DFT results

rhombohedral BiSc₂Se (101̄0) (space group R3̄m, rhombohedral), film thickness 6.9 Å by DFT (r2SCAN) → density of states within about 0.2 eV of the Fermi level 0.693 states/eV per atom
MgBe2Te3 (space group Cc), B substituting for Be (site 1 of 2), 1 in 12 by WC (remark: doubtful) → net spin moment of the cell 0.141 μB, largest spin moment on one atom 0.014 μB
In2Sn (space group C2/m) by DFT (r2SCAN) → volume 26.8 Å³/atom
orthorhombic NiNbTa (110) (space group Fmmm, orthorhombic), film thickness 4.2 Å by HSE12s → density of states within about 0.2 eV of the Fermi level 0.958 states/eV per atom